Calculated properties

At the LAK with a full core hole on r2SCAN geometries level, an O atom (neighbours Zn at 1.88 Å (which has 4 O), Ga at 1.93 Å (5 O), Zn at 1.93 Å (4 O)) in a-InGaZnO4 obtained at a quenching rate of 3 K ps⁻¹ (melt-quench model no. 3, without defects, 1 eV smearing, energy calibration from the experimental ZnO peak position) (remark: not checked against measurements; a learned potential made the glass) shows an O K-edge XANES peak height (absolute cross section, peak 1 of 4) of 1.12 Mb, a maximum cross-section σ_max of O K-edge absorption peak 2 of 4 of 0.69 Mb, an O K-edge absorption cross section at the 3rd of 4 peaks of 0.64 Mb and an oxygen K-edge X-ray absorption cross section at peak 4 of 4 of 0.50 Mb.